Calculated properties

Crystal, Space group, System, Functional, Remark, Result
4H-SiC, -, "Pt interstitial defect (Ptᵢ), 4H, charge q = 0, n_def = 1 × 10²⁰ cm⁻³, isotropic average", PBEsol (partly with r2SCAN force constants) + T-matrix and Boltzmann transport, "the same calculation in r2SCAN missed its lab check; from a small supercell, whose images affect the defect strongly", "lattice thermal conductivity (T = 300 K, boundary mean free path Λb = 20 nm) 21.3 W m-1 K-1; lattice thermal conductivity (T = 300 K, boundary mean free path Λb = 100 nm) 38.8 W m-1 K-1; lattice thermal conductivity (T = 300 K, boundary mean free path Λb = 1000 nm) 53.5 W m-1 K-1"
ZnInGaO4, R3m, "Si on O's site, ordered model, (1 Zn + 3 In)-coordinated O site, charge +4, Si relaxed off the site, like an interstitial beside a vacancy, no free-carrier scattering, averaged over directions", r2SCAN + T-matrix and Boltzmann transport, "this method missed its lab check on dopants that give free carriers; the defect's scattering is probably a little low; the real, disordered material conducts heat much less well; rough, as an atom is too loosely held to be harmonic", lattice heat conductivity for 1 × 10¹⁷ defects per cubic centimetre at 300 K 23.9 W m-1 K-1; phononic thermal conductivity at 300 K with 1 × 10¹⁸ defects per cubic centimeter 23.4 W m-1 K-1; κ_lat(300 K) at a defect concentration of 1×10¹⁹ cm⁻³ 19.9 W m-1 K-1; κL at 300 K with 1 × 10²⁰ defects/cm³ 11.3 W m-1 K-1